First-principles data

Sr8Bi5Se (I-4); r2SCAN+rVV10; bulk modulus 33 GPa
Ba2Pt4AgGa3 (P-4m2); r²SCAN; bulk modulus 95 GPa
AsP3O9 (Cc, monoclinic); r²SCAN; bulk modulus 34 GPa
Tb3CuSnS7 (P63); r²SCAN; bulk modulus 65 GPa